First-principles data

| Crystal | Symmetry | Method | Poisson's ratio (Hill) | Aggregate compressional wave velocity VP [km/s] | Transverse acoustic velocity vT in polycrystalline form [km/s] | Debye temperature ΘD from the average sound velocity [K] | measured |
|---|---|---|---|---|---|---|---|
| rock-salt CaO | Fm-3m | DFT-PBEsol | 0.219 | 8.072 | 4.842 | 667.8 | Poisson's ratio = 0.223 (rock salt, 273 K, Hill average of single-crystal constants, ultrasonic pulse), longitudinal speed of sound = 8.12 km/s (rock salt, polycrystal), transverse speed of sound = 4.905 km/s (300 K, isotropic average from elastic moduli), Debye temperature = 654 K (lime, from elastic constants) |
| L12 Pd3Sn | Pm-3m | PET-OMAD-S (machine-learned potential) | 0.333 | 4.678 | 2.340 | 312.3 | - |
| Fe1 Sb1 V1 | #216 | DFT-PBEsol | 0.340 | 5.709 | 2.813 | 376.2 | - |
| Al1 Ga1 La1 Y1 | #38 | DFT-PBEsol | 0.289 | 4.231 | 2.304 | 258.9 | - |